Simulation summary

Crystal	Space group	experiment	Functional	Result
rhombohedral Al2Co4FeCr	R-3m	-	SevenNet-0 (machine-learned potential)	stiffness matrix element C44 41.85 GPa; Poisson's ratio (Hill) 0.375; longitudinal sound speed in the polycrystalline material 5.926 km/s; vt (polycrystal) 2.653 km/s; Debye temperature from elastic wave velocities 393.6 K
rhombohedral SnCu2RhSc4	R-3m	-	PET-OMat-S (machine-learned potential)	stiffness matrix element C44 36.44 GPa; Poisson's ratio (Hill) 0.330; longitudinal sound speed in the polycrystalline material 4.774 km/s; vt (polycrystal) 2.405 km/s; Debye temperature from elastic wave velocities 303.3 K
cubic Ni3Ta	Pm-3m	-	GGA-PBEsol	stiffness matrix element C44 3.31 GPa; Poisson's ratio (Hill) 0.481
hexagonal ZnLaGe	P6_3/mmc	-	SevenNet-l3i5 (machine-learned potential)	stiffness matrix element C44 27.43 GPa; Poisson's ratio (Hill) 0.315; longitudinal sound speed in the polycrystalline material 4.039 km/s; vt (polycrystal) 2.099 km/s; Debye temperature from elastic wave velocities 244.3 K
trigonal Zn5Hg3S5Se3	P3m1	-	Stillinger-Weber (force field)	stiffness matrix element C44 24.97 GPa; Poisson's ratio (Hill) 0.343; longitudinal sound speed in the polycrystalline material 4.287 km/s; vt (polycrystal) 2.098 km/s; Debye temperature from elastic wave velocities 247.6 K
tetragonal IrMo3V4	P4/mmm	-	SevenNet-0 (machine-learned potential)	stiffness matrix element C44 25.84 GPa; Poisson's ratio (Hill) 0.427; longitudinal sound speed in the polycrystalline material 5.574 km/s; vt (polycrystal) 1.988 km/s; Debye temperature from elastic wave velocities 276.9 K
tetragonal AlTlRh4Sc2	P4/mmm	-	MACE-MPA-0 (machine-learned potential)	stiffness matrix element C44 90.54 GPa; Poisson's ratio (Hill) 0.325; longitudinal sound speed in the polycrystalline material 5.036 km/s; vt (polycrystal) 2.565 km/s; Debye temperature from elastic wave velocities 338.6 K
hexagonal Zr3CdC2	P6_3/mmc	-	PET-OMat-S (machine-learned potential)	stiffness matrix element C44 44.98 GPa; Poisson's ratio (Hill) 0.259; longitudinal sound speed in the polycrystalline material 5.529 km/s; vt (polycrystal) 3.151 km/s; Debye temperature from elastic wave velocities 407.9 K
cubic Fe4WV	F-43m	-	GGA-PBEsol	stiffness matrix element C44 132.2 GPa; maximum local spin moment 0.866 Bohr magnetons; Poisson's ratio (Hill) 0.297; longitudinal sound speed in the polycrystalline material 6.245 km/s; vt (polycrystal) 3.354 km/s; Debye temperature from elastic wave velocities 494.2 K
CuAu-ordered CuGaS2	P-4m2	CuGaS2 (I-42d): Debye temperature = 356 K (single crystal)	PET-OMat-S (machine-learned potential)	stiffness matrix element C44 49.05 GPa; Poisson's ratio (Hill) 0.298; longitudinal sound speed in the polycrystalline material 5.377 km/s; vt (polycrystal) 2.883 km/s; Debye temperature from elastic wave velocities 358.6 K
trigonal Nb2MgO6	P-31m	-	SevenNet-l3i5 (machine-learned potential)	stiffness matrix element C44 43.05 GPa; Poisson's ratio (Hill) 0.294; longitudinal sound speed in the polycrystalline material 6.383 km/s; vt (polycrystal) 3.449 km/s; Debye temperature from elastic wave velocities 498.2 K
cubic CuCoRhTa	F-43m	-	r²SCAN	stiffness matrix element C44 123.8 GPa; Poisson's ratio (Hill) 0.384